First-principles data

the gas-phase protolysis TaH3Cp2 + PH3 → TaH3(PH2)Cp + CpH / transition-state theory with Eckart tunneling on ωB97M-V//ωB97X-D3(BJ) (remark: this method missed its lab check on rates) / log10 of the per-collision reaction probability at 100 °C in the high-pressure limit: -37.6 / log10 of the per-collision reaction probability at 200 °C in the high-pressure limit: -30.5 / log10 of the per-collision reaction probability at 300 °C in the high-pressure limit: -25.8 / log10 of the per-collision reaction probability at 400 °C in the high-pressure limit: -22.5
protonolysis reaction MoCl₂F₃(g) + HF(g) → MoClF₄(g) + HCl(g) / transition-state theory with Eckart tunneling on ωB97M-V//ωB97X-D3(BJ) (remark: this method missed its lab check on rates) / log10 of the per-collision reaction probability at 100 °C in the high-pressure limit: -4.0 / log10 of the per-collision reaction probability at 200 °C in the high-pressure limit: -4.1 / log10 of the per-collision reaction probability at 300 °C in the high-pressure limit: -4.2 / log10 of the per-collision reaction probability at 400 °C in the high-pressure limit: -4.2